First-principles data

| Formula | Space group | Case | Functional | Remark | Result |
|---|---|---|---|---|---|
| RbRhSe2 | R-3m | - | PBEsol | doubtful | average ε_∞ 12.82; static refractive index n(0) averaged over directions 3.580 |
| Ba3SrSn2S8 | C2 | - | PBEsol | - | conduction-band effective mass 0.46 mₑ |
| ordered Mg0.25Cd0.25Hg0.5Se | Pm | - | HSE06 | - | calculated energy gap 1.08 eV |
| TeS | P1 | -3% biaxial strain in the (001) plane | optPBE-vdW | - | volume 28.7 Å3/atom |
| ZnSrBaTeO6 | F-43m | - | SevenNet-0 (machine-learned potential) | - | arithmetic mean of the Voigt and Reuss shear moduli 49.43 GPa; Young's modulus (Voigt–Reuss–Hill average) 129.7 GPa; elastic tensor component C11 154.3 GPa; elastic tensor component C12 95.62 GPa; elastic tensor component C44 70.12 GPa; Poisson's ratio (Hill) 0.312 |
| NiPtSi | P3m1 | +2.4% uniaxial strain along [1-100] | r2SCAN | - | electron-phonon coupling parameter 0.250; electronic mean free path at T = 300 K 11.96 nm |
| Au4SnIn | Cmmm | - | LDA | doubtful: it relaxed to a cell whose proportions differ from the given one's by over 8% | volume 18.6 Å3/atom |
| Pt2Mo-type Ni2Mo | - | - | r2SCAN-L | - | mean density of states in a window of roughly ±0.2 eV centred on E_F 0.728 states/eV per atom; mean Fermi speed 3.785 10⁵ m/s |